When Cr3TeBr7 (space group P3m1) is calculated with HSE06, the calculated E_g^dir is 2.40 eV and the calculated SOC-corrected band gap is 2.15 eV.
We ran HSE06 on C14H8N2 (space group C2/c) and found that its calculated E_g^dir is 3.87 eV and its calculated SOC-corrected band gap is 3.66 eV.
When half-Heusler LiPZn is calculated with HSE06, the calculated E_g^dir is 2.59 eV and the calculated SOC-corrected band gap is 1.87 eV. Experiment gives LiPZn (F-43m) a band gap of 2.04 eV (half-Heusler).
When BaCl6PuTl (space group Cc, #9) is calculated with r2SCAN+U, the calculated E_g^dir is 1.97 eV and the calculated SOC-corrected band gap is 1.85 eV.
When CaH2O12P4 (space group P2_1/c, #14) is calculated with HSE06, the calculated E_g^dir is 7.78 eV and the calculated SOC-corrected band gap is 7.78 eV.
When CaF5Ir (space group C2/c, #15) is calculated with HSE06, the calculated E_g^dir is 3.14 eV, the calculated SOC-corrected band gap is 3.05 eV and the calculated lowest direct bandgap including spin-orbit interaction is 3.05 eV.
When Na2Sc2HfSe6 (space group C2/m) is calculated with HSE06, the calculated E_g^dir is 2.67 eV, the calculated SOC-corrected band gap is 1.71 eV and the calculated lowest direct bandgap including spin-orbit interaction is 2.60 eV.
When NdOBr (space group P4/nmm) is calculated with HSE06 (remark: 4f levels left out), the calculated E_g^dir is 5.65 eV.
We ran HSE06 on AsF6I2 (space group C2/m, #12) and found that its calculated E_g^dir is 1.25 eV, its calculated SOC-corrected band gap is 1.20 eV and its calculated lowest direct bandgap including spin-orbit interaction is 1.26 eV.
We ran HSE06 on Ba4AgCuO6 (space group Cmcm) and found that its calculated E_g^dir is 2.42 eV and its calculated SOC-corrected band gap is 2.27 eV.
We ran HSE06 on CdCl8Li2U (space group P2/m, #10) and found that its calculated E_g^dir is 3.15 eV.
When Cd2S4Si (space group I-42m, #121) is calculated with HSE06, the calculated E_g^dir is 3.71 eV and the calculated SOC-corrected band gap is 3.29 eV.